* Ba4As2HBr in R-3m, +3% biaxial strain in the (0001) plane: DSH calculated Eg 2.61 eV
* LuScB2O6 in R-3: DFT-HSE06 calculated Eg 6.59 eV
* Ga2TeS in P-3m1: evGW0@r²SCAN calculated Eg 1.86 eV
* LaAgAl6 in P4/mmm, on the lattice of SrAgAl6: HISS+SOC calculated Eg 0.00 eV
* intermetallic Ir2PtNi in I-4m2, -0.75% biaxial strain in the (001) plane: rMS-RPBEl calculated Eg 0.00 eV
* Mg2HgSeTe2 in Cm: DFT-PBEsol calculated Eg 1.05 eV
* lead tin sulfide PbSnS2 in R-3m, +1.5% biaxial strain in the (0001) plane: r²SCAN0 (remark: doubtful) calculated Eg 0.70 eV [expt.: unstrained PbSnS2 (Pnma): optical gap 1.05 eV]
* ScBi2SbS6 in P1, +2.4% uniaxial strain along [001]: DD-RSH-CAM calculated Eg 2.47 eV